First-principles data

B1 Co1 Ti1 (space group No. 189) by r²SCAN -> formation enthalpy -0.7 eV/atom
Co2 O6 Sr1 Th1 (space group No. 1) by r2SCANh -> mean atomic volume 11 A^3/atom
Cs2 O5 Ti2 (space group No. 12) by HSE -> calculated band gap 5.2 eV
As3 Fe4 P2 S3 (space group No. 1) by r²SCAN -> largest atomic magnetic moment 1.15 μ_B, magnetic polarization J 0.00 T, ferromagnetic stabilization energy relative to the lowest competing magnetic order -14 meV per magnetic atom
C1 F2 N1 Sc3 (space group No. 11), compare: mixture by GGA-PBEsol -> V$_{PBEsol}$ 13.34 A^3/atom, PBEsol formation energy -2.350 eV/atom
B1 C1 Li1 (space group No. 187) by DFT-LDA -> calculated band gap 0.0 eV
Mn1 Ni1 O5 S1 (space group No. 15) by r2SCAN+U -> formation enthalpy -1.6 eV/atom
B1 Ir1 Li1 (space group No. 194), without spin polarization by r²SCAN -> formation enthalpy -0.2 eV/atom
Co1 Dy2 O6 Tc1 (space group No. 11) by r²SCAN (remark: 4f moments left out) -> largest atomic magnetic moment 2.44 μ_B, magnetic polarization J 0.00 T, ferromagnetic stabilization energy relative to the lowest competing magnetic order -66 meV per magnetic atom
ScIrPt2 (space group P4/mmm) by r²SCAN -> shear modulus 127 GPa, elastic modulus 323 GPa
B2 Fe3 Gd1 (space group No. 191) by r²SCAN -> shear modulus 79.3 GPa, elastic modulus 205 GPa
ordered Na$_{1.5}$Li$_{0.5}$RuO$_{3}$ (space group No. 12) by r2SCAN+rVV10 -> crystal density 4.99 g/cm^3, E$_{coh}$ per atom 4.58 eV/atom